sodium cobalt sulfide (Na₃Co₄S₈) (space group P3̄m1, No. 164), NSP calculation / DFT (r2SCAN) / calculated density: 3.66 g/cc / atomization energy per atom: 3.79 eV per atom / D(E_F): 0.77 per eV per atom
TiVB4 (space group I-4m2) / DFT (r2SCAN) / calculated density: 4.86 g/cc / decomposition energy ΔE_d (compound minus competing phases): 21 meV atom⁻¹ / atomization energy per atom: 6.61 eV per atom / D(E_F): 0.29 per eV per atom
Pt2AlBr7 (space group P-1) / r²SCAN+D4 / calculated density: 5.24 g/cc / decomposition energy ΔE_d (compound minus competing phases): 46 meV atom⁻¹
barium iridium silicide (BaIrSi₃) (space group I4mm, No. 107) / DFT (r2SCAN) / calculated density: 7.09 g/cc / atomization energy per atom: 5.19 eV per atom / D(E_F): 0.34 per eV per atom
lead tungsten oxide (Pb₂W₅O₁₅) (space group P4/mbm, No. 127) / DFT (r2SCAN) / calculated density: 8.97 g/cc / decomposition energy ΔE_d (compound minus competing phases): 18 meV atom⁻¹ / atomization energy per atom: 6.13 eV per atom / D(E_F): 0.28 per eV per atom
Mg3Bi2 (space group R32) / DFT (PBE) / calculated density: 5.36 g/cc / decomposition energy ΔE_d (compound minus competing phases): 56 meV atom⁻¹ / atomization energy per atom: 2.08 eV per atom / D(E_F): 0.03 per eV per atom [measured: Mg3Bi2 (P-3m1): density = 5.945 g/cm³ (298 K)]
gadolinium tin germanide (GdSnGe) (space group Cmcm, No. 63) / DFT (r2SCAN) / calculated density: 7.90 g/cc / decomposition energy ΔE_d (compound minus competing phases): -4 meV atom⁻¹ / atomization energy per atom: 4.37 eV per atom / D(E_F): 0.42 per eV per atom
Ca6Y7Sb3O24 (space group P-1) / DFT (r2SCAN) / calculated density: 5.01 g/cc / decomposition energy ΔE_d (compound minus competing phases): 42 meV atom⁻¹ / atomization energy per atom: 6.06 eV per atom
Na-Ag-Sn compound Na₂Ag₂Sn (space group Fdd2, No. 43) / DFT (r2SCAN) / calculated density: 5.01 g/cc / atomization energy per atom: 2.37 eV per atom
calcium fluorosilicate (CaSiF₆) (space group R3̄, No. 148), NSP calculation / DFT (r2SCAN) / calculated density: 2.80 g/cc / atomization energy per atom: 5.27 eV per atom [measured: CaSiF6 (phase not stated): density = 2.66 g/cm³ (291 K)]
manganese chloride (MnCl₂) (space group C2/m, No. 12) / DFT (PBE) / calculated density: 3.06 g/cc / decomposition energy ΔE_d (compound minus competing phases): 24 meV atom⁻¹ / atomization energy per atom: 3.34 eV per atom [measured: MnCl2 (R-3m): cohesive energy = 3.5 eV per atom (heats of formation); MnCl2 (hexagonal, R-3m): density = 2.98 g/cm³ (298 K)]
La2RuSbSe (space group P4/nmm) / DFT (PBE) / calculated density: 7.21 g/cc / atomization energy per atom: 5.30 eV per atom / D(E_F): 0.44 per eV per atom
ErPdGa2 (space group Cmcm) / DFT (PBE) / calculated density: 9.31 g/cc / decomposition energy ΔE_d (compound minus competing phases): -42 meV atom⁻¹ / D(E_F): 0.40 per eV per atom
La4Mn (space group P-3m1) / DFT (r2SCAN) / calculated density: 5.87 g/cc / atomization energy per atom: 3.68 eV per atom / D(E_F): 0.77 per eV per atom
cesium zinc cobalt selenide (Cs₂ZnCo₂Se₄) (space group P4₂/nnm, No. 134) / r²SCAN+rVV10 / calculated density: 5.24 g/cc / decomposition energy ΔE_d (compound minus competing phases): 32 meV atom⁻¹ / atomization energy per atom: 3.50 eV per atom
MgIrAl (space group Fdd2) / DFT (r2SCAN) / calculated density: 9.08 g/cc / atomization energy per atom: 4.72 eV per atom / D(E_F): 0.12 per eV per atom